YCuSi [P6₃/mmc] was studied in optPBE-vdW, where its density of states within about 0.4 eV of the Fermi energy equals 0.469 states/eV per atom.
Na₁₆Ba₆N [Im3̄m] was studied in LDA, where its density of states within about 0.4 eV of the Fermi energy equals 0.769 states/eV per atom.
Within HSE06+D3(BJ), PtPdS4 [C2/m] is found to have a density of states within about 0.4 eV of the Fermi energy of 0.130 states/eV per atom.
Gallium substituting for zinc (Ga(Zn)) (site 3 of 3) in Ba₂PdZn₄Ge₃ [C222] (1 out of 12) was studied in PBEsol, where its density of states within about 0.4 eV of the Fermi energy equals 0.309 states/eV per atom.
Within v2-sregTM, TaPt9Ga2 [P4/mmm] is found to have a density of states within about 0.4 eV of the Fermi energy of 0.422 states/eV per atom.
Within r2SCAN, D019 Fe₃Ga is found to have a density of states within about 0.4 eV of the Fermi energy of 0.618 states/eV per atom, a spin polarization near the Fermi level of -44.60 % and a highest spin moment of any atom of 2.635 μ_B. When Fe3Ga (Fm-3m) is measured, the ordered moment is 1.5 μB (for Fe, 298 K, site A).
Bismuth substituting for antimony (Bi(Sb)) (site 5 of 5) in Ga₈As₃Sb₅ [P1] (1 out of 10) was studied in N12, where its density of states within about 0.4 eV of the Fermi energy equals 0.055 states/eV per atom.
Within HSE06, tin substituting for silicon (Sn(Si)) (site 2 of 2) in Ca₂AgSi₃ [Fmmm] (1 out of 12) is found to have a density of states within about 0.4 eV of the Fermi energy of 0.151 states/eV per atom.
Mg substituting for Sn in La3Sn4Bi [I4/mcm] (1 in 16) was studied in HSE12s, where its density of states within about 0.4 eV of the Fermi energy equals 0.469 states/eV per atom.
Ca5Bi3O12 [P-62m] was studied in OFR2, where its density of states within about 0.4 eV of the Fermi energy equals 0.149 states/eV per atom.
Silver substituting for zirconium (Ag(Zr)) (6-fold site) in hexagonal ZrO (1 out of 18) was studied in SOGGA, where its density of states within about 0.4 eV of the Fermi energy equals 0.255 states/eV per atom.
Within HSE06, the neutral phosphorus vacancy (V(P)) (4-fold site) in Y₂MnNi₄P₃ [P4̄m2] (simulation box of 40 atoms) is found to have a density of states within about 0.4 eV of the Fermi energy of 0.397 states/eV per atom, a spin polarization near the Fermi level of 1.49 %, a net spin magnetisation per cell of 17.36 μ_B and a highest spin moment of any atom of 4.081 μ_B.